r²SCAN+rVV10 run on Ag2GeS3 (Cmc2_1) finished: minimum r2SCAN+vdW frequency of the Γ-point optical and cell-doubling zone-boundary phonons = 5 cm⁻¹